N₂ on α-quartz SiO₂(0001) with 9.7 geminal silanols per nm², molecular adsorbate, areal density 0.70 nm⁻²
functional: rev-vdW-DF2//r2SCAN+rVV10
remark: the same calculation in r2SCAN+rVV10 missed its lab check
adsorption energy E_ads (negative = exothermic): -0.11 eV

EtSH adsorbed on Si(100)-(2×1), with one F on each dimer atom, coverage 0.85 per nm², intact
functional: rev-vdW-DF2//r2SCAN+rVV10
remark: not checked against measurements
adsorption energy E_ads (negative = exothermic): -0.39 eV

SiCl₄ adsorbed on the clean Ru(10-10) surface, molecular adsorbate, areal density 1.09 nm⁻²
functional: rev-vdW-DF2
remark: the same calculation in r2SCAN+rVV10 missed its lab check; at best metastable, as a reacted form is lower in r2SCAN+rVV10
adsorption energy E_ads (negative = exothermic): -2.86 eV

adsorption structure of CF on bare, non-hydroxylated α-Al₂O₃(0001), molecular adsorbate, areal density 0.73 nm⁻²
functional: ωB97M-V//r2SCAN+rVV10
remark: not checked against measurements; at best metastable, as a reacted form is lower in r2SCAN+rVV10
adsorption energy E_ads (negative = exothermic): -1.40 eV

MoO₂F* on O-precovered Mo(110), 10.7 O nm⁻², surface cell area 1.12 nm²
functional: optB88-vdW//rev-vdW-DF2
remark: the same calculation in rev-vdW-DF2 missed its lab check on clean surfaces; the layer rearranges into a higher form than its reference, and a lower one may exist; the layer has a lower arrangement that the search missed
E_ads (negative if bound): -3.93 eV
ΔE_ads relative to the clean surface (positive = weaker adsorption): 1.35 eV

EtOH adsorbed on bare monoclinic HfO2(-111), molecular adsorbate, areal density 0.76 nm⁻²
functional: r2SCAN+rVV10
adsorption energy E_ads (negative = exothermic): -1.62 eV